With r²SCAN+rVV10, we obtain for one adsorbed Ni atom on an Ir(111) substrate (remark: functionals disagree on its spin) a closest Ir separation at the energetically most favourable adsorption site of 2.43 Å, a height above the topmost atom of the clean surface at the most stable adsorption site of 1.84 Å, a Bader charge at the most stable site of 0.35 e, an absolute Hirshfeld spin moment of the adatom at its most stable site of 1.02 Bohr magnetons and an energy in the hcp hollow less that in the fcc hollow of -0.011 eV.